Calculated properties

Q: What does r²SCAN+U give for AgMoF₆ [P1̄]?
A: The m_e* at 5° from b is 5.4 m_0, the electron effective mass along an axis tilted 24 degrees from [101̄] is 12 m_0 and the m_e* at 10° from the (100) plane normal is 26 m_0.

Task: estimate the r²SCAN result for Ca2Pd3AgGe4 [P-4m2].
Answer: second-order elastic constant C11 129 GPa, second-order elastic constant C12 55.6 GPa, second-order elastic constant C13 89.1 GPa, second-order elastic constant C33 131 GPa, second-order elastic constant C44 30.1 GPa and second-order elastic constant C66 18.4 GPa

Task: estimate the r²SCAN result for Sr₃Pd₄Ge₄ [Immm].
Answer: G 32.2 GPa, Young modulus 84.7 GPa, Poisson ratio 0.32, ρ 6.71 g/cc, modulus of hydrostatic compression 75.0 GPa and elastic anisotropy index Aᵁ 0.22

Q: What does r²SCAN+rVV10 give for Ag₃Br₂Cl [P3m1]?
A: The ⟨V_Bader⟩(Ag) is 24.5 Å³, the ⟨V_Bader⟩(Br) is 34.1 Å³ and the ⟨V_Bader⟩(Cl) is 28.8 Å³.

Task: estimate the r²SCAN+U result for lithium manganese silicate [Pc].
Answer: Mn 3d orbital occupancy per atom 5.2, manganese 3d band centre (filled states only, valence band top at zero) -1.85 eV, Si 3p orbital occupancy per atom 0.9, silicon 3p band centre (filled states only, valence band top at zero) -4.81 eV, O 2p orbital occupancy per atom 5.3 and oxygen 2p band centre (filled states only, valence band top at zero) -3.26 eV

Task: estimate the r²SCAN result for Pu₂RuPb [P4/mmm].
Answer: unsigned on-site spin magnetic moment (Pu, w/ SOC) 4.54 μ_B

Q: What does r²SCAN give for Sr(N₃)F [P2₁/m]?
A: The volume is 14 Å³/atom.

Task: estimate the r²SCAN result for Ca₃Ga₃SbSi₂O₁₄ [P321].
Answer: heat of formation -2.7 eV atom⁻¹